Simulation summary

We ran PBEsol on Al1 Ge3 Ni4 in Im-3m and found that its density of states within about 0.2 eV of the Fermi energy is 0.420 states/eV per atom.